DFT results

formula  symmetry  case  method  remark  solute-vacancy binding energy (positive if they attract) [eV]
Ru<sub>2</sub>Al<sub>3</sub>  I4/mmm  vacancy-mediated vanadium diffusion, substituting for Al, as a complex with a vacant Al site  r²SCAN  not checked against measurements  0.14
tantalum diboride (TaB<sub>2</sub>)  P6/mmm  vacancy-mediated Ag diffusion, substituting for Ta, as a complex with a vacant Ta site  RPBE on r2SCAN geometries  not checked against measurements  0.12
hafnium carbide (HfC)  Fm-3m  vacancy-mediated Sb diffusion, substituting for C, as a complex with a vacant C site  r²SCAN  not checked against measurements  0.20
TiSi2  Cmcm  Mg migration by the vacancy mechanism, on Si's site, paired with a vacancy of Si, axes a < c < b  r²SCAN  not checked against measurements  -0.09